DFT results

Si2BP in I-42d, (112) surface | r2SCAN+rVV10 (remark: about 0.5 eV less on a face of like energy) | semilocal electron affinity χ = E_vac − EC: 4.83 eV | IE (semilocal DFT): 5.34 eV
Hg1 Mg1 Se2(010) surface in Pmn2₁ | r2SCAN+rVV10 | semilocal electron affinity χ = E_vac − EC: 5.11 eV | IE (semilocal DFT): 5.97 eV
lithium metaborate(110) surface in I4̄2d | DFT-r2SCAN | semilocal electron affinity χ = E_vac − EC: -0.76 eV | IE (semilocal DFT): 7.36 eV
BaZrTe3 in Pnma, (101) surface | r2SCAN+rVV10 | semilocal electron affinity χ = E_vac − EC: 4.51 eV | IE (semilocal DFT): 4.67 eV
SrMgF4 in Cmc21, (010) surface | r2SCAN+rVV10 | semilocal electron affinity χ = E_vac − EC: 1.13 eV | IE (semilocal DFT): 8.88 eV
AgGaSeS in Cc, (010) surface | r2SCAN+rVV10 | semilocal electron affinity χ = E_vac − EC: 4.52 eV | IE (semilocal DFT): 5.79 eV
K2 O8 Rb1 Tb1 V2(0001) surface in P3̄m1 | r2SCAN+rVV10 (remark: 4f levels left out) | semilocal electron affinity χ = E_vac − EC: 2.54 eV | IE (semilocal DFT): 6.33 eV
CaHgF4 in P4/mmm, (101) surface | r2SCAN+rVV10 | semilocal electron affinity χ = E_vac − EC: 4.90 eV | IE (semilocal DFT): 7.94 eV